First-principles data

cubic GaSb, P replacing Sb, at the chemical-potential limit giving the lowest formation energy, Δμ(P) = -1.03 eV, Δμ(Sb) = -0.42 eV (elemental references)
functional: r2SCAN+rVV10 with HSE06 band edges
remark: an unsure finite-size correction; not checked against measurements
formation energy (charge 0, Fermi level at VBM): 0.42 eV
formation energy (E_F = E_g/2): 0.42 eV